Simulation summary

Q: What does PBEsol + non-self-consistent spin-orbit coupling on rescaled r2SCAN geometries give for tetragonal NbAs (No. 109) (remark: not checked against measurements)?
A: The ballistic conductance per cross-sectional area of the bulk crystal for [010] transport at 300 K is 0.0464 ×10¹⁵ S/m².

Task: estimate the rev-vdW-DF2 result for SiH3N(CH3)2 adsorbed on Si-terminated C54-TiSi2(111) (remark: some starts fell apart, so it may be short-lived).
Answer: smallest bond length between N of the adsorbate and Si of the surface 1.97 angstrom, shortest Si-Si bond length at the adsorbate/surface interface 2.56 angstrom, smallest bond length between Si of the adsorbate and Ti of the surface 2.65 angstrom, smallest bond length between H of the adsorbate and Ti of the surface 1.82 angstrom, carbon–nitrogen bond length in the adsorbate 1.48 angstrom and nitrogen–silicon bond length in the adsorbate 1.89 angstrom